Simulation summary

With DD-PBE0 on HSE06 geometries, we obtain for Mg on Al's site next to interstitial Cu in alpha-Al2O3 [R-3c] (charge +1, spin 1/2, about C1 symmetry, nucleus: Cu with 6 O at 1.94 to 2.09 Å, 1 Mg at 2.20 Å and 1 Al at 2.26 Å, part of the defect and with the most spin) (remark: not checked against measurements) a CQ(⁶³Cu) of 132 MHz.